Simulation summary

Crystal	Space group	System	Theory	Remark	Result	observed
Pd3Ir3Ge2Si	P-6, hexagonal	-	DFT-HSE06	doubtful: it includes the strain energy of another functional's geometry	ΔE_f -0.48 eV atom⁻¹	-
B4P2AsSb	P-4m2, tetragonal	-	HISS	-	atomic volume 13.3 A^3/atom	-
CaPbC4N4S4	C2	-	DFT-PBEsol	doubtful	m_h* (harmonic average over directions) 1.047 m₀	-
ZnPbSe2	Pmn2_1, orthorhombic	-	DFT-HSE06	-	electron effective mass 0.45 m₀	-
AlSiSe	R-3m, rhombohedral	-	DFT-HSE06	-	computed E_g 1.75 eV	-
SnPbNa2Cl6	R3, rhombohedral	-2% axial strain in the [0001] direction	DFT-r2SCAN	-	lattice constant a 7.337 angstrom; c 18.29 angstrom; mass per unit volume 3.415 g/cc; avg. NN distance r_NN 2.728 angstrom; shortest Cl–neighbor distance in the first coordination shell 2.702 angstrom; maximum distance from Cl to its first-shell neighbors 3.058 angstrom	-
Ca2SiGeO6	Pmc2_1, orthorhombic	-	DFT-r2SCAN	-	static k value 33.2	-
KNaS	Pnma	on the lattice of KCuS	DFT-HSE06	-	computed minimum direct band gap 2.741 eV	-
ZnPd2MgLa	I-4m2, tetragonal	-	DFT-PBEsol	-	computed E_g 0.00 eV	-
PtO2	P-3m1, trigonal	lattice parameters set to NiO2 values	rVV10	doubtful: it relaxed to a cell whose proportions differ from the given one's by over 8%; without LO-TO splitting	highest phonon wavenumber at q = 0 (without LO–TO splitting) 585 cm-1	unstrained PtO2 (α, P-3m1): highest zone-centre phonon 560 cm⁻¹ (Eg, highest of Raman-active modes only, Raman scattering)
SiC	Cm, monoclinic	-	DFT-PBEsol	-	electronic density of states near the Fermi level (within about 0.2 eV) 0.172 states/eV per atom	-
Hf4AlN4	I4/m, tetragonal	under 16 GPa	MACE-MPA-0 (machine-learned potential)	-	lowest q = 0 optical phonon frequency ν_opt (minus sign if imaginary) 102.1 cm-1	-
AuTa	Cmmm, orthorhombic	-	DFT-PBEsol	-	atomic volume 17.0 A^3/atom	-
AlGaN2	Pmc2_1, orthorhombic	-1% (001) biaxial strain	DFT-r2SCAN	-	elastic strain energy 3.362 meV/atom; average in-plane stress (tensile positive) -4.820 GPa	-
ZnRbSb	P6_3/mmc, hexagonal	-	DFT-r2SCAN	-	electron effective mass 0.07 m₀	-
SrCaNBr	P63mc	-	DFT-r2SCAN	-	mass per unit volume 4.109 g/cc; avg. NN distance r_NN 2.674 angstrom; lattice constant a 3.809 angstrom; c 14.25 angstrom; mean bond length between the Br site and its 6 nearest neighbours 3.174 angstrom	-